Compound & Symmetry & System & Theory & Remark & Substitution energy [eV] \\
\hline
In2GaN2As & C2 & Se substituting for N (next to 2 Ga and 2 In), 1 in 10 & DFT (PBEsol) & - & -0.98 \\
FeSb3 & Im-3 & Bi substituting for Sb, 1 in 24 & PET-OMat-S (machine-learned potential) & - & 0.41 \\
hexagonal InGaO$_3$ & P6$_3$/mmc & Ge substitutional on Ga (GeGa), 1/6 substitution & DFT (PBE) & - & 1.42 \\
hexagonal AlCu & P6$_3$/mmc & Au substitutional on Cu (AuCu), 1/18 substitution & DFT (PBEsol) & - & -0.30 \\
rock-salt NaF & - & Li substitutional on Na (LiNa), 1/16 substitution & PBEsol+D3(BJ) & - & -0.13 \\
trigonal Ga$_5$BP$_6$ & P3m1 & S substitutional on P (SP) (site 3 of 6), 1/18 substitution & MS2 & doubtful: it includes the strain energy of another functional's geometry & 0.61 \\
monoclinic Zn$_5$S$_4$Te & Cm & Se substitutional on S (SeS) (site 2 of 4), 1/12 substitution & DFT (PBEsol) & - & 0.26 \\
B-type Sc2O3 & C2/m & N substituting for O (site 2 of 5), 1 in 18 & DFT (PBE) & - & 5.44 \\
zinc-blende ZnS & F$\bar{4}$3m & In substitutional on Zn (InZn), 1/16 substitution & MACE-MPA-0+D3(BJ) (machine-learned potential) & - & 0.64 \\
tetragonal WReO$_6$ & P4/mmm & Ta substitutional on W (TaW), 1/4 substitution & PET-MAD-S 1.6 (machine-learned potential) & - & -1.75 \\
rock-salt ThN & Fm-3m & Br substituting for N, 1 in 16 & MACE-MPA-0 (machine-learned potential) & - & 3.41 \\
Sn$_2$PtS$_4$Se$_2$ & - & Sb substitutional on Se (SbSe) in a sheet, 1/6 substitution & SevenNet-l3i5 (machine-learned potential) & - & 0.25 \\
wurtzite AlP & P63mc & Sn substituting for Al, 1 in 18 & DFT (PBEsol) & doubtful & 1.88 \\
rhombohedral Ti$_4$C$_3$ & R$\bar{3}$m & Si substitutional on C (SiC) (6-fold site), 1/12 substitution & DFT (PBE) & - & 0.41 \\
hexagonal HfNi$_3$ & P6$_3$/mmc & Ta substitutional on Hf (TaHf), 1/6 substitution & DFT (PBE) & - & 0.68 \\
In3GaP4 & Amm2 & Sn substituting for Ga, 1 in 4 & DFT (PBE) & doubtful: it includes the strain energy of another functional's geometry & 1.10 \\